Simulation summary

## α-cristobalite SiO2(101) with 4.9 single silanols per nm², etch step (*CH2)(*O)2SiF + H2O(g) → (*CH2)(*O)SiF(OH) + *OH (H2O breaking the Si-O back bond; CH2 in place of one of the site's O neighbours), 1.63 nm² cell
transition-state theory on HSE06-D3(BJ)//r²SCAN+rVV10 results
remark: r2SCAN+rVV10 missed its lab check on barriers; a higher saddle may lie on the way
log10 of the elementary-step rate per free surface site in s⁻¹ from the gas at p = 1 Torr and T = 25 °C: -18.1
log10 of the elementary-step rate per free surface site in s⁻¹ from the gas at p = 1 Torr and T = 250 °C: -9.7
log10 of the elementary-step rate per free surface site in s⁻¹ from the gas at p = 1 Torr and T = 600 °C: -5.1
log₁₀ of the surface reaction rate constant k (s⁻¹) from the adsorbed state at 25 °C: -17.2
log₁₀ of the surface reaction rate constant k (s⁻¹) from the adsorbed state at 250 °C: -4.9
log₁₀ of the surface reaction rate constant k (s⁻¹) from the adsorbed state at 600 °C: 1.5

## non-crystalline Si3N4 with areal densities of 4.3 fluorine atoms/nm² and 4.3 NH groups/nm², etch step (*N)2SiF2 + CHF3(g) → (*N)SiF3 + *N(CHF2) (CHF3 breaking the Si-N back bond; once the site has reacted with 1 HF), at the Si that starts bonded to F at 1.58, F at 1.58, N at 1.72 and N at 1.74 Å, whose 1.72 Å bond breaks, 1.16 nm² cell
transition-state theory on HSE06-D3(BJ)//r²SCAN+rVV10 results
remark: r2SCAN+rVV10 missed its lab check on barriers; its edge-sharing tetrahedra may be unusually reactive; one patch of a glass that a learned potential made; one site of one small amorphous model; the surface is metastable, as it has a lower form
log10 of the elementary-step rate per free surface site in s⁻¹ from the gas at p = 1 Torr and T = 25 °C: -48.2
log10 of the elementary-step rate per free surface site in s⁻¹ from the gas at p = 1 Torr and T = 250 °C: -26.6
log10 of the elementary-step rate per free surface site in s⁻¹ from the gas at p = 1 Torr and T = 600 °C: -15.0
log₁₀ of the surface reaction rate constant k (s⁻¹) from the adsorbed state at 25 °C: -43.4
log₁₀ of the surface reaction rate constant k (s⁻¹) from the adsorbed state at 250 °C: -19.8
log₁₀ of the surface reaction rate constant k (s⁻¹) from the adsorbed state at 600 °C: -7.2